Computed values

| Crystal | Space group | Case | Functional | Result |
|---|---|---|---|---|
| Mg2Zr2Hg | I4/mmm | - | PET-OMat-S (machine-learned potential) | lowest ω_opt(Γ) (< 0 if imaginary) 84.80 1/cm |
| La2NiP2 | I4/mmm | - | HSE06 | lowest ω_opt(Γ) (< 0 if imaginary) 65.21 1/cm |
| Ba3OSe2 | P-3m1 | - | PBEsol | lowest ω_opt(Γ) (< 0 if imaginary) 49.36 1/cm |
| fluorite-type PtSn2 | Fm-3m | (111) in-plane biaxial strain of +2% | r²SCAN | lowest ω_opt(Γ) (< 0 if imaginary) 114.9 1/cm |
| Ca3AsIBr2 | P4/mmm | - | r²SCAN | lowest ω_opt(Γ) (< 0 if imaginary) 16.71 1/cm; ⟨ε∞⟩ 4.785; polarization-averaged long-wavelength refractive index 2.187 |
| HfNb3 | Fm-3m | - | MACE-MPA-0 (machine-learned potential) | lowest ω_opt(Γ) (< 0 if imaginary) 76.88 1/cm |
| Li2BeSnTe4 | I-4 | - | PBEsol | lowest ω_opt(Γ) (< 0 if imaginary) 43.26 1/cm; ⟨ε∞⟩ 8.143; polarization-averaged long-wavelength refractive index 2.854 |
| In2GaAlAs4 | I-42m | - | PBEsol | lowest ω_opt(Γ) (< 0 if imaginary) 61.77 1/cm; orientation-averaged phonon thermal conductivity at 300 K 16.23 W/m·K; 300 K lattice thermal conductivity (LTC) transverse to the c axis 17.05 W/m·K; κph ∥ c at 300 K 14.59 W/m·K; orientation-averaged phonon thermal conductivity at 300 K for isotopically pure material 16.28 W/m·K |
| Ni8SnGe | C2/m | using the Pd8SnGe cell parameters | r²SCAN | lowest ω_opt(Γ) (< 0 if imaginary) 38.35 1/cm |
| IBr | P21/c | at 2 GPa | rVV10 | lowest ω_opt(Γ) (< 0 if imaginary) 25.74 1/cm |
| 1T-palladium diselenide | P-3m1 | - | optPBE-vdW | lowest ω_opt(Γ) (< 0 if imaginary) 111.2 1/cm |
| BaScAu2 | P4/mmm | - | PET-OMat-S (machine-learned potential) | lowest ω_opt(Γ) (< 0 if imaginary) 57.42 1/cm |